First-principles data

Compound	System	Theory	Remark	O K-edge absorption onset at a cross section of 0.25 Mb [eV]	Center of mass of the O K-edge XAS spectrum between 528 and 548 eV [eV]	Photon energy of the 1st of 3 absorption maxima at the oxygen K edge [eV]	Energy of the 2nd of 3 peaks in the O K-edge XANES [eV]	Position of the 3rd of 3 oxygen K-edge X-ray absorption peaks [eV]
melt-quenched amorphous InGaZnO₄ (quench rate 270 K/ps)	O atom (neighbours Zn at 1.86 Å (which has 3 O), Ga at 1.92 Å (4 O), Zn at 2.14 Å (5 O), In at 2.27 Å (5 O); 3.47 Å from the defect) at an O vacancy (charge +2; the missing O was bonded to 1 In and 2 Zn; nearest metals Zn at 2.6 Å, Zn at 2.7 Å, In at 3.1 Å, Zn at 3.5 Å and Ga at 3.6 Å), broadening of 1 eV, energy axis shifted so the ZnO peak matches experiment	LAK with a full core hole on r2SCAN geometries	such values missed their lab check; a learned potential made the glass; includes a lasting rearrangement of the glass	531.92	538.42	533.5	537.1	545.1
amorphous indium gallium zinc oxide with an atomic ratio of In:Ga:Zn = 3:2:1	O atom (neighbours Ga at 1.90 Å (which has 5 O), Zn at 1.99 Å (5 O), In at 2.10 Å (6 O); 2.47 Å from the defect) at an O vacancy (charge 0; the missing O was bonded to 1 In and 2 Ga; nearest metals Ga at 1.5 Å, Ga at 1.7 Å, In at 2.7 Å, Ga at 3.3 Å and Zn at 3.6 Å), broadening of 1 eV, energy axis shifted so the ZnO peak matches experiment	r2SCAN with half a core hole	such values missed their lab check; a learned potential made the glass	531.47	538.57	534.5	537.7	539.1